Simulation summary

Task: estimate the PBEsol result for ZrTi2AgN [P4/mmm].
Answer: V/N 15.0 A^3/atom

Q: What does LDA give for triclinic ordered RuOI<sub>0.5</sub>Br<sub>1.5</sub> [P1, No. 1]?
A: The V/N is 19.9 A^3/atom.

Task: estimate the HSE06 result for In3BAs3Sb [Pm].
Answer: V/N 25.9 A^3/atom

Q: What does MACE-MPA-0 (machine-learned potential) give for monoclinic LuSc<sub>3</sub>Ti<sub>2</sub>Co<sub>6</sub> intermetallic [Cm, No. 8]?
A: The V/N is 14.9 A^3/atom.

Task: estimate the PBEsol result for rhombohedral ordered Mg<sub>0.5</sub>Zn<sub>0.5</sub>Se [R-3m, No. 166] (-3.6% (10-10) biaxial strain).
Answer: V/N 18.5 A^3/atom

Q: What does vdW-DF2 give for Cu2SnBr6 [R-3] (at 8 GPa)?
A: The V/N is 23.7 A^3/atom.

Task: estimate the PBEsol result for tetragonal Li<sub>2</sub>NaZnF<sub>6</sub> (lithium sodium zinc fluoride) [I4/m, No. 87].
Answer: V/N 12.1 A^3/atom

Task: estimate the PET-OMAD-S (machine-learned potential) result for TaW [P4/nmm].
Answer: V/N 16.6 A^3/atom